formula & case & functional & remark & result \\
\hline
OH-terminated 4H-SiC(0001) (one OH per surface Si atom) & band of the umbrella of CH3 bonded to Si (3 modes per cell) at the reacting site after the step O-H* + SiMe3(NMe2) → O-SiMe3* + HNMe2, 1.0 nm² per periodic cell & DFT (PBEsol) & not checked against measurements; an idealized termination; the product may have lower forms & IR band intensity per simulation cell (electric field along the surface normal) 36 km/mol \\
surface-bound SiH$_{2}$Cl$_{2}$ on PtSi (011) in the b < a < c axis setting, Si-terminated & - & rev-vdW-DF2 & this method missed its lab check on binding energies & harmonic-oscillator adsorption free energy at 10 Pa, 200 °C 0.80 eV; harmonic-oscillator adsorption free energy at 10 Pa, 300 °C 1.02 eV; harmonic-oscillator adsorption free energy at 10 Pa, 400 °C 1.25 eV \\